With PBEsol ΔSCF on r2SCAN+rVV10 geometries, we obtain for a C atom (bonded to H and 2 C; one of 2 alike) of intact adsorbed CoCp2 on bare cubic TaN(100), distorted (coverage 0.65 per nm²) (remark: its lab check passed, but had no case like this; the thin slab distorts; the surface is metastable, as it has a lower form; partly dissociated, with a bond stretched by over 18%; the slab is probably too thin, so it may be 0.4 eV off) an EB(C 1s) (EF = 0, calibrated to one experimental line) of 284.51 eV.
Calculations on a C atom (in C9H21O3Ti; bonded to 3 H and C; one of 6 alike) of the adsorbed product of the step Ti(OiPr)4 → Ti(OiPr)3* + OiPr* on bare m-HfO2(-111) surface (coverage 0.76 per nm²) with HSE06 ΔSCF on r2SCAN+rVV10 geometries (remark: its lab check passed, but had no case like this; the product may have lower forms) yield a binding energy Eb of the carbon 1s level with respect to the vacuum level of the surface without adsorbates (calibrated to one measured line) of 290.18 eV.
Calculations on a C atom (in CHF2; bonded to H and 2 F, and to N of the surface) of reacted CF2 (turned into CHF2 (with H from the slab, on N)) on Si(100)-(2×1), with one NH2 and one H on each dimer, and every NH2 on the same side of the row (coverage 0.85 per nm²) with r2SCAN ΔSCF on r2SCAN+rVV10 geometries (remark: other products may be lower; less sure, as electrons probably drifted into a level that the hole pulls down) yield a binding energy Eb of the carbon 1s level with respect to the vacuum level of the surface without adsorbates (calibrated to one measured line) of 294.52 eV.
With PBEsol ΔSCF on r2SCAN+rVV10 geometries, we obtain for a C atom (bonded to 3 H and C; one of 3 alike) of intact adsorbed AlEt3 on clean (100) surface of MgO (coverage 0.71 per nm²) (remark: its lab check passed, but had no case like this) a binding energy Eb of the carbon 1s level with respect to the vacuum level of the surface without adsorbates (calibrated to one measured line) of 288.97 eV.